DFT results

GGA-PBEsol run on monoclinic CoNi5 [P2/m], (001) surface, 18.0 Å film finished: net spin moment = 0.82 Bohr magnetons per atom
SG4 run on monoclinic Pt7Ag4 [C2/m] finished: density of electronic states g(E) within roughly 0.4 eV on either side of the Fermi level = 0.782 states/eV per atom
SevenNet-0 (machine-learned potential) run on cubic Mo3Co [Pm-3n] finished: bulk elastic modulus = 272 GPa
SOGGA run on orthorhombic Ba3PAs [Cmmm], As-site Se (Se_As) (4-fold site), 1 in 6 (remark: doubtful: it includes the strain energy of another functional's geometry) finished: substitutional energy = -1.36 eV
GGA-PBEsol run on orthorhombic Pd4AgHg2 [Immm] finished: polycrystalline P-wave velocity = 3.973 km s⁻¹, v_t (polycrystal) = 1.807 km s⁻¹, Debye temperature from elastic constants = 239.8 K
r²SCAN run on TiV2Se6, neutral Ti-on-V antisite in a sheet, 27-atom cell (remark: doubtful) finished: work function Φ = 5.70 eV
r²SCAN+SOC run on Pd5Au4Ag2 [P-1], (010) surface, 14.5 Å film (remark: doubtful: it includes the strain energy of another functional's geometry) finished: surface formation energy = 1.46 J m⁻²
PET-OMAD-S (machine-learned potential) run on Y3Rh2Sn [P4/mmm], (110) surface, 9.5 Å film finished: surface formation energy = 1.03 J m⁻²
r²SCAN run on cubic Mn4Ir7Ge6 [Im-3m], Ir-site Cu (Cu_Ir) (6-fold site), 1 in 14 (remark: not the ground state) finished: substitutional energy = 1.95 eV
LAK run on trigonal InAlPSb [P3m1], (11-20) surface, 6.4 Å film finished: ionisation energy = 5.35 eV
r²SCAN+SOC run on orthorhombic K3F2Br [Immm], (100) surface, 10.7 Å film (remark: doubtful: it includes the strain energy of another functional's geometry) finished: surface formation energy = 0.32 J m⁻²
r²SCAN+SOC run on tetragonal Mg4AgGa5 [P4/mmm], (101) surface, 8.9 Å film finished: work function Φ = 3.92 eV